Task: estimate the DFT-PBEsol result for monoclinic Ga7AlP3As5 (Pm, No. 6).
Answer: me* 0.07 m_0

Q: What does hybrid DFT (HSE06) give for a sheet of Pt3S3Te2Se (remark: doubtful)?
A: The EA is 3.70 eV.

Q: What does hybrid DFT (HSE06) give for tetragonal Sc3In2N5 (I4/mmm, No. 139) (under biaxial strain of +1.5% in the (001) plane) (remark: doubtful: the k-points may have missed a band edge, or a crossing of bands)?
A: The theoretical energy gap is 1.46 eV.

Task: estimate the PET-OMat-S (machine-learned potential) result for hexagonal ScV2N2Br (P-6m2, No. 187) ([1-100] axis strained uniaxially by +3%).
Answer: volume per atom 13.6 Å³ per atom

As measured, SnO (P4/nmm) has a density of 6.446 g/cm³ (tetragonal) and a = 3.796 Å (litharge type (B10)).
Task: estimate the PBE+D3(BJ) result for alpha-tin monoxide (P4/nmm, No. 129).
Answer: ρ 6.426 g/cm^3, average distance from each atom to its closest neighbor 2.241 Å, a 3.834 Å, lattice constant c 4.735 Å and shortest interatomic distance involving Sn 2.241 Å

Q: What does DFT-PBEsol give for orthorhombic Mg3Mn4O7 (Immm, No. 71) (under biaxial strain of -3.6% in the (100) plane)?
A: The volume per atom is 9.5 Å³ per atom.

Q: What does DFT-PBEsol give for an isolated sheet of NbS2I2?
A: The in-plane ⟨Y2D⟩ is 40.45 N/m.

Task: estimate the DFT (r2SCAN) result for CrB-type calcium monosilicide (Cmcm, No. 63).
Answer: average DOS within approximately ±0.2 eV of the Fermi level 0.381 states/eV per atom and mean magnitude of the group velocity on the Fermi surface 4.044 10⁵ m/s